Simulation summary

P63/mmc PtSn(10-10) on Fm-3m Rb2Se(110) by r²SCAN+rVV10 -> shortest distance across 2.60 Å, interface dipole 1.98 eV
rhombohedral PdCoO₂(01-12)/cubic ZnGa₂O₄(110) interface by r²SCAN+rVV10 -> shortest distance across 1.91 Å, interface dipole -0.25 eV